Simulation summary

When SrSnNb2O8 in C2/m is calculated with HSE06, the density is 4.330 g/cm³, the mean distance to the nearest neighbour is 1.899 Å, the lattice constant a is 9.106 Å, the lattice constant b is 5.986 Å, the lattice constant c is 7.318 Å and the β of the conventional cell is 89.31 °.